{"compound": "Mg4RhPd3", "space_group": "No. 229", "method": "r2SCAN", "formation enthalpy [eV atom⁻¹]": -0.7}
{"compound": "hafnium(IV) selenide (HfSe2)", "space_group": "No. 166", "method": "r2SCAN+D4", "formation enthalpy [eV atom⁻¹]": -1.5}
{"compound": "Mg2PdSb", "space_group": "Fm-3m", "method": "r2SCAN", "formation enthalpy [eV atom⁻¹]": -0.4}
{"compound": "YPt3H4", "space_group": "No. 194", "method": "r2SCAN", "formation enthalpy [eV atom⁻¹]": -0.4}
{"compound": "LiBiTe2", "space_group": "No. 166", "method": "r2SCAN+D4", "formation enthalpy [eV atom⁻¹]": -0.6}
{"compound": "Zn3In2O6", "space_group": "No. 160", "method": "r2SCAN", "formation enthalpy [eV atom⁻¹]": -1.6}
{"compound": "LiAuZn2", "space_group": "No. 225", "method": "r2SCAN", "formation enthalpy [eV atom⁻¹]": -0.4}
{"compound": "Mg6AuGa2", "space_group": "P-62m", "method": "r2SCAN", "formation enthalpy [eV atom⁻¹]": -0.3}
{"compound": "Sc3PbN", "space_group": "No. 221", "method": "r2SCAN", "formation enthalpy [eV atom⁻¹]": -1.2}
{"compound": "Y2BeO4", "space_group": "No. 62", "method": "r2SCAN", "formation enthalpy [eV atom⁻¹]": -3.6}
{"compound": "YAg3Sc2S6", "space_group": "No. 162", "method": "r2SCAN+rVV10", "formation enthalpy [eV atom⁻¹]": -1.5}
{"compound": "SrAuSi3", "space_group": "No. 129", "method": "r2SCAN", "formation enthalpy [eV atom⁻¹]": -0.3}
{"compound": "Mn3AgAu", "space_group": "No. 129", "method": "r2SCAN", "formation enthalpy [eV atom⁻¹]": -0.2}
{"compound": "CsK2P11", "space_group": "No. 155", "method": "r2SCAN+rVV10", "formation enthalpy [eV atom⁻¹]": -0.4}
{"compound": "NbW2HSe6", "space_group": "Cm", "method": "optB86b-vdW", "formation enthalpy [eV atom⁻¹]": -0.6}
{"compound": "ZnAl2", "space_group": "No. 71", "method": "r2SCAN", "formation enthalpy [eV atom⁻¹]": 0.0}
{"compound": "lead selenohypodiphosphate (Pb2P2Se6)", "space_group": "No. 148", "method": "r2SCAN+rVV10", "formation enthalpy [eV atom⁻¹]": -0.4}
{"compound": "TlAlSe2", "space_group": "No. 140", "method": "r2SCAN+rVV10", "formation enthalpy [eV atom⁻¹]": -0.9}
{"compound": "BaPd2P2", "space_group": "No. 123", "method": "PBEsol", "formation enthalpy [eV atom⁻¹]": -0.9}
{"compound": "sodium metaaluminate (NaAlO2)", "space_group": "No. 122", "method": "r2SCAN", "formation enthalpy [eV atom⁻¹]": -2.8, "expt.": "NaAlO2 (Pna21): formation enthalpy -273 kcal/mol (298 K)"}
{"compound": "Dy3S4", "space_group": "No. 220", "method": "r2SCAN", "formation enthalpy [eV atom⁻¹]": -2.3}
{"compound": "WSb2O6", "space_group": "No. 7", "method": "r2SCAN", "formation enthalpy [eV atom⁻¹]": -1.8}
{"compound": "Li2TaN2", "space_group": "No. 164", "method": "r2SCAN+rVV10", "formation enthalpy [eV atom⁻¹]": -1.0}
{"compound": "KNaB2O4", "space_group": "C2", "method": "HSE06", "formation enthalpy [eV atom⁻¹]": -2.3}
{"compound": "CsLuCl3", "space_group": "No. 194", "method": "r2SCAN+rVV10", "formation enthalpy [eV atom⁻¹]": -2.3}
{"compound": "HgInF4", "space_group": "No. 2", "method": "HSE06", "formation enthalpy [eV atom⁻¹]": -2.2}
{"compound": "Cs2Pd3Se4", "space_group": "No. 69", "method": "r2SCAN+rVV10", "formation enthalpy [eV atom⁻¹]": -0.9}
{"compound": "K2NiH6", "space_group": "Fm-3m", "method": "r2SCAN+rVV10", "formation enthalpy [eV atom⁻¹]": -0.3}
{"compound": "CuScCl4", "space_group": "No. 7", "method": "r2SCAN+D4", "formation enthalpy [eV atom⁻¹]": -1.8}
{"compound": "Ag2HgSnTe4", "space_group": "No. 121", "method": "r2SCAN+rVV10", "formation enthalpy [eV atom⁻¹]": -0.1}
{"compound": "LiAu5", "space_group": "P-62m", "method": "r2SCAN", "formation enthalpy [eV atom⁻¹]": -0.2}
{"compound": "Ba2Mn2SbAsF2", "space_group": "No. 129", "method": "r2SCAN", "formation enthalpy [eV atom⁻¹]": -2.1}